Sr2Li2HfSe5 (C2/m), -1.5% biaxial strain in the (001) plane, other dimensions held; BEEF-vdW; energy relative to the unstrained cell 4.002 meV/atom; mean in-plane stress, positive in tension -1.718 GPa
monoclinic TlCdFBr₂ (P2₁/m), -0.5% (001) biaxial strain; rVV10; energy relative to the unstrained cell 0.158 meV/atom; mean in-plane stress, positive in tension -0.190 GPa
hexagonal Y₃CuSnS₇ (P6₃), +2% (0001) biaxial strain; PET-MAD-S 1.6+D3(BJ) (machine-learned potential); energy relative to the unstrained cell 4.940 meV/atom; mean in-plane stress, positive in tension 1.807 GPa
ZrMo2O8 (Pmn21), +2% uniaxial strain along [001]; PET-MAD-S 1.6 (machine-learned potential); energy relative to the unstrained cell 1.801 meV/atom; uniaxial stress, positive in tension 1.559 GPa
tetragonal YSc₂InN₄ (P4mm), +0.75% (001) biaxial strain; PET-OMAD-S+D3(BJ) (machine-learned potential); energy relative to the unstrained cell 1.662 meV/atom; mean in-plane stress, positive in tension 2.883 GPa
trigonal ordered GaAs₀.₅Sb₀.₅ (P3m1), +2.4% strain applied along the [112̄0] axis; r2SCAN+D3(BJ); energy relative to the unstrained cell 4.063 meV/atom; uniaxial stress, positive in tension 2.194 GPa
tetragonal KNa₄CuO₂Se (P4/mmm), +3% strain applied along the [001] axis; N12; energy relative to the unstrained cell 3.211 meV/atom; uniaxial stress, positive in tension 1.661 GPa
tetragonal ordered Mg₀.₇₅Zn₀.₂₅O (P4/nmm), -2.25% (001) biaxial strain; DFT (PBEsol); energy relative to the unstrained cell 10.47 meV/atom; mean in-plane stress, positive in tension -8.175 GPa
Ga2Al2PAs3 (Fmm2), +0.75% biaxial strain in the (001) plane; PET-OMat-S (machine-learned potential); energy relative to the unstrained cell 0.935 meV/atom; mean in-plane stress, positive in tension 0.835 GPa
cubic CsRbNaAlH₆ (F4̄3m), +1% (001) biaxial strain; SCAN; energy relative to the unstrained cell 0.189 meV/atom; mean in-plane stress, positive in tension 0.469 GPa
AlPS4 (I-4), +0.5% biaxial strain in the (001) plane; PET-OMat-S (machine-learned potential); energy relative to the unstrained cell 0.059 meV/atom; mean in-plane stress, positive in tension 0.079 GPa
NiAs-type magnesium selenide (P6₃/mmc), -0.75% (0001) biaxial strain; r2SCAN meta-GGA; energy relative to the unstrained cell 1.200 meV/atom; mean in-plane stress, positive in tension -1.228 GPa
orthorhombic ordered Hf₀.₂Zr₀.₈ (Immm), -2% (010) biaxial strain; PET-MAD-S 1.6 (machine-learned potential); energy relative to the unstrained cell 9.882 meV/atom; mean in-plane stress, positive in tension -3.541 GPa
2H-silicon carbide (P6₃mc), +2.25% shear, axes [112̄0] and [11̄00]; r2SCAN meta-GGA; energy relative to the unstrained cell 3.484 meV/atom; shear stress 4.801 GPa
orthorhombic Ca₃MgO₄ (Cmmm), +1.6% strain applied along the [001] axis; DFT (PBEsol); energy relative to the unstrained cell 1.878 meV/atom; uniaxial stress, positive in tension 2.972 GPa
tetragonal Rb₂CdF₂I₂ (I4/mmm), (001) in-plane biaxial strain of -1.5%, no out-of-plane cell relaxation; SevenNet-0+D3(BJ) (machine-learned potential); energy relative to the unstrained cell 2.658 meV/atom; mean in-plane stress, positive in tension -1.036 GPa